First-principles data

Calculations on GeSi7 [R3] with DFT-PBE (remark: doubtful) yield a DOS within ~0.2 eV of EF of 0.106 states/eV per atom. Calculations on MnFe [Pm-3m] (-3% uniaxial strain along [111]) with WC yield a DOS within ~0.2 eV of EF of 1.128 states/eV per atom, an average vF of 3.049 10⁵ m/s, a spin polarisation near the Fermi level of 56.04 % and a highest spin moment of any atom of 1.594 Bohr magnetons. With DFT-r2SCAN, we obtain for Ni2InSb [P21, monoclinic] (at p = 4 GPa) a DOS within ~0.2 eV of EF of 0.436 states/eV per atom. Calculations on YNbCoAu [Amm2] (at 3 GPa) with LDA (VWN) yield a DOS within ~0.2 eV of EF of 0.534 states/eV per atom and an average vF of 3.408 10⁵ m/s. With DFT-PBE, we obtain for LuIn2Al [P4/mmm] (remark: doubtful: the k-mesh, or the interpolation on it, may be too coarse) a DOS within ~0.2 eV of EF of 0.458 states/eV per atom and an average vF of 6.569 10⁵ m/s. With DFT-PBEsol, we obtain for Mn2TlS2 [I4/mmm, tetragonal] a DOS within ~0.2 eV of EF of 0.825 states/eV per atom, a spin polarisation near the Fermi level of -36.52 % and a highest spin moment of any atom of 0.665 Bohr magnetons. Experimentally, PdAl (Pm-3m) has a melting point of 1916 K (cubic, melting or decomposition, not distinguished). Calculations on B2 PdAl [Pm-3m, cubic] with DFT-r2SCAN yield a DOS within ~0.2 eV of EF of 0.301 states/eV per atom, an average vF of 10.94 10⁵ m/s and a m.p. of 1785 K. Calculations on Pt3NiGeSi3 [Pm, monoclinic] (uniaxially strained by +3% along [001]) with DFT-r2SCAN yield a DOS within ~0.2 eV of EF of 0.298 states/eV per atom, an E(ε) − E(0) of 7.476 meV atom⁻¹ and a σ (uniaxial, tension positive) of 5.206 GPa. Calculations on PtNi3Al4 [Cmmm, orthorhombic] with DFT-PBE yield a DOS within ~0.2 eV of EF of 0.400 states/eV per atom. Calculations on PtOTe [P3m1, trigonal] with DFT-PBE (remark: doubtful) yield a DOS within ~0.2 eV of EF of 0.111 states/eV per atom. When CrVO4 (CrVO4 type, Cmcm) is measured, the ordered moment is 2.1 μB (for Cr, neutron diffraction). With DFT-PBE, we obtain for chromium vanadate (CrVO4) [Cmmm, orthorhombic] a DOS within ~0.2 eV of EF of 0.359 states/eV per atom, a spin polarisation near the Fermi level of 98.10 % and a highest spin moment of any atom of 2.311 Bohr magnetons. Calculations on PdAu2InSn [P3m1, trigonal] with DFT-PBE (remark: doubtful) yield a DOS within ~0.2 eV of EF of 0.323 states/eV per atom. Calculations on rock-salt ScN [Fm-3m] (-2.4% uniaxial strain along [110], other dimensions held) with DFT-PBE yield a DOS within ~0.2 eV of EF of 0.025 states/eV per atom, an E(ε) − E(0) of 9.199 meV atom⁻¹ and a σ (uniaxial, tension positive) of -10.59 GPa. Calculations on CaCuP [P63/mmc, hexagonal] ((0001) in-plane biaxial strain of +1%, no out-of-plane cell relaxation) with optB88-vdW yield a DOS within ~0.2 eV of EF of 0.123 states/eV per atom. Calculations on vanadium nitride (VN) [F-43m, cubic] with DFT-PBEsol yield a DOS within ~0.2 eV of EF of 0.949 states/eV per atom and an average vF of 2.537 10⁵ m/s. Calculations on PbRu2SnO6 [P4/mmm, tetragonal] with SCAN yield a DOS within ~0.2 eV of EF of 0.939 states/eV per atom. With DFT-PBEsol, we obtain for SrPbNb2O6 [P4/mmm, tetragonal] a DOS within ~0.2 eV of EF of 0.324 states/eV per atom. With DFT-PBEsol, we obtain for ZrTaTi2Si4 [Pmm2, orthorhombic] (at p = 6 GPa) a DOS within ~0.2 eV of EF of 0.525 states/eV per atom. With DFT-PBEsol, we obtain for BaCuGaP2 [I-4m2, tetragonal] (+1% strain along the [100] axis, no transverse cell relaxation) (remark: doubtful) a DOS within ~0.2 eV of EF of 0.117 states/eV per atom and a σ (uniaxial, tension positive) of 1.385 GPa. With DFT-PBEsol, we obtain for Pb2HfNbO6 [P4/mmm] (at 5 GPa) a DOS within ~0.2 eV of EF of 0.350 states/eV per atom. Calculations on Ba2BiNbO6 [P4/mmm, tetragonal] with DFT-PBEsol yield a DOS within ~0.2 eV of EF of 0.126 states/eV per atom. With DFT (LDA), we obtain for Sn5C3 [Cm] a DOS within ~0.2 eV of EF of 0.242 states/eV per atom. Calculations on Mg2CdPb [F-43m, cubic] with LAK yield a DOS within ~0.2 eV of EF of 0.356 states/eV per atom. With DFT (LDA), we obtain for SrNbO2Se [P4/mmm, tetragonal] (in the SrNbO2S lattice) a DOS within ~0.2 eV of EF of 0.261 states/eV per atom.